Calculated properties

chalcopyrite CdGeAs2 | WC (remark: doubtful: it includes the strain energy of another functional's geometry) | enthalpy of formation: -0.05 eV per atom [measured: formation enthalpy = -64.8 kJ/mol, or -0.168 eV/atom]
orthorhombic MgCdSTe (Pmm2) | hybrid DFT (HSE06) | computed largest Eg near the Fermi energy: 1.909 eV | computed HOMO-LUMO energy gap ΔEHL: 1.909 eV
yttrium platinum telluride Y2PtTe, thin (11-20)-oriented layer, thickness ≈ 12 Å, indices referred to the ordered cell, Ir substituted for the outermost Pt | DFT (r2SCAN) (remark: doubtful: the average over energy may be far from the value at the Fermi level itself, and can even change the other way) | electronic DOS in a window of about ±0.2 eV centered on the Fermi energy: 0.378 states/eV per atom
rhombohedral HgIn4As4Se (R3m) | AM05 (remark: doubtful: it includes the strain energy of another functional's geometry) | enthalpy of formation: -0.26 eV per atom
CaMg5Y4 (P4/mmm) | PET-OMAD-S (machine-learned potential) | bulk modulus K: 37 GPa
CoAu2Zn5 (I4/mmm), (100) surface, 7.9 Å film | HSEsol | electronic DOS in a window of about ±0.2 eV centered on the Fermi energy: 0.250 states/eV per atom
tetragonal Mo-Co-Al compound MoCo2Al (P4/mmm) | EAM (force field) (remark: doubtful: it relaxed to a cell whose proportions differ from the given one's by over 8%) | C44: 68.71 GPa | Hill-averaged Poisson ratio: 0.345 | polycrystalline longitudinal elastic wave velocity vl: 4.641 km s⁻¹ | aggregate shear-wave velocity VS: 2.255 km s⁻¹ | θD^el: 315.9 K
trigonal Ti8In2C3N3 (P-3m1) | hybrid DFT (HSE06) | bulk modulus K: 197 GPa
MoCrC (P3m1), neutral Cr-on-Mo antisite, 27-atom cell, from the pure elements | DFT (PBEsol) | formation enthalpy: 0.12 eV
hexagonal niobium vanadium nitride Nb3V2N5 (P-6m2) | rev-vdW-DF2 | electronic DOS in a window of about ±0.4 eV centered on the Fermi energy: 0.210 states/eV per atom
MgNiZn11 (P-1), neutral O interstitial, 26-atom cell, from the pure elements | optB88-vdW (remark: doubtful: it includes the strain energy of another functional's geometry) | formation enthalpy: -2.27 eV
orthorhombic Fe11BrO16 (Pmm2) | hybrid DFT (HSE06) | electronic DOS in a window of about ±0.4 eV centered on the Fermi energy: 0.137 states/eV per atom | DOS spin polarization near EF: -99.99 % | highest spin moment of any atom: 4.130 μB
monoclinic Ag-Al compound Ag6Al5 (Cm), neutral V_{Al} defect (next to 8 Ag and 4 Al), Al-rich limit, 33-atom supercell | DFT (r2SCAN) | formation enthalpy: 0.54 eV
tetragonal Mg-Ti-Ni compound MgTiNi (100) surface (P4/nmm), film thickness 4.5 Å | DFT (PBEsol) | electronic DOS in a window of about ±0.2 eV centered on the Fermi energy: 1.231 states/eV per atom
cubic Au-In-Sn compound AuInSn (110) surface (F-43m), film thickness 11.7 Å | DFT (r2SCAN) | mean nearest-neighbor separation: 2.826 angstrom | vertical distance between the film's topmost and bottommost nuclei: 9.730 angstrom | closest atom–atom distance: 2.751 angstrom
Ca2Pt2Pd2P3 (I-4m2), neutral Pd-on-P antisite (4-fold site), 36-atom cell | DFT (r2SCAN) | electronic DOS in a window of about ±0.4 eV centered on the Fermi energy: 0.362 states/eV per atom
double perovskite Ca2FeOsO6 (010) surface, film thickness 11.0 Å | DFT (PBEsol) (remark: doubtful) | magnetic moment: 0.20 μ_B/atom
cubic Rh4Co4Hg4Al3Ga (P-43m) | DFT (PBEsol) | D_calc: 11.63 g/cm³ | mean nearest-neighbor separation: 2.645 angstrom | lattice constant a: 6.114 angstrom | average distance from Al to its 8 nearest neighbors: 2.648 angstrom | average distance from Ga to its 8 nearest neighbors: 2.645 angstrom
trigonal Au-Ag-Al compound Au3Ag7Al (P3), neutral Ag_{Au} defect, 33-site supercell | DFT (PBEsol) | electronic DOS in a window of about ±0.4 eV centered on the Fermi energy: 0.286 states/eV per atom
cubic Sc-Co-Pd-Al compound ScCoPdAl (F-43m) | mBEEF | electronic DOS in a window of about ±0.2 eV centered on the Fermi energy: 0.250 states/eV per atom | average electron speed at the Fermi level: 6.346 10⁵ m/s | DOS spin polarization near EF: 72.89 % | highest spin moment of any atom: 1.360 μB
MnP-type PdSi | rev-vdW-DF2 | electronic DOS in a window of about ±0.2 eV centered on the Fermi energy: 0.244 states/eV per atom
Fe-Pt-Ni compound FePt2Ni8, thin (100)-oriented layer, thickness ≈ 12 Å, indices referred to the ordered cell, Pd substituted for the outermost Pt | hybrid DFT (HSE06) (remark: doubtful) | work function Φ: 4.27 eV
Sr-Cu compound Sr2Cu, thin (110)-oriented layer, thickness ~8 Å, Au replacing the outermost Cu atoms | DFT (PBEsol) | electronic DOS in a window of about ±0.2 eV centered on the Fermi energy: 1.064 states/eV per atom
rhombohedral vanadium carbide V3C2 (R-3c), neutral H_{i} defect, 40-site supercell | PBEsol+DMFT | maximum PM-phase persistent d-shell moment: 0.158 μB | maximum instantaneous local moment of a d shell: 1.776 μB
monoclinic Zr-Ru-Ga compound Zr3Ru4Ga (C2/m) | mTASK | electronic DOS in a window of about ±0.4 eV centered on the Fermi energy: 0.349 states/eV per atom
hexagonal Ca-Mg-In compound CaMg6In4 (P-6m2), neutral V_{Mg} defect (11-fold site), relative to the pure elements, supercell of 33 atoms | DFT (r2SCAN) (remark: doubtful: the cells may differ in a second way, such as a distortion that only some of them made, so their differences needn't come from the stated change) | formation enthalpy: 0.84 eV
Li2UN2 (P-3m1), neutral U vacancy, 30-atom cell | SCAN+rVV10 | electronic DOS in a window of about ±0.4 eV centered on the Fermi energy: 0.562 states/eV per atom | DOS spin polarization near EF: 84.01 % | total spin moment ms of the cell: 6 μB | highest spin moment of any atom: 1.851 μB
tetragonal Pt-In compound PtIn6 (P4/mmm), neutral V_{In} defect (site 1 of 3), 28-site supercell | DFT (r2SCAN) | avg. 1NN radial relaxation around the defect (+ outward, − inward): -0.080 angstrom | maximum change in position of a host atom: 0.186 angstrom
hexagonal strontium arsenide SrAs (P-6m2), neutral He_{i} defect, As-rich limit, 32-atom supercell | r2SCAN+D3(BJ) | formation enthalpy: 0.37 eV
tetragonal Pb2SSe (I41/amd) | DFT (LDA) (remark: doubtful: it includes the strain energy of another functional's geometry) | enthalpy of formation: -0.54 eV per atom
orthorhombic Au-Cu-Al compound Au6CuAl2 (Fmmm) | DFT (r2SCAN) | lattice constant a: 4.170 angstrom | lattice parameter b: 11.17 angstrom | length of lattice vector c: 12.49 angstrom
tetragonal Ti-Ru-Pt-Al compound TiRuPtAl (P4mm) | DFT (PBEsol) | electronic DOS in a window of about ±0.2 eV centered on the Fermi energy: 0.543 states/eV per atom | average electron speed at the Fermi level: 3.276 10⁵ m/s | polycrystalline shear modulus in the Voigt-Reuss-Hill approximation: 85.90 GPa | Young's modulus (Voigt–Reuss–Hill average): 227.7 GPa | C11: 287.5 GPa | C12: 203.1 GPa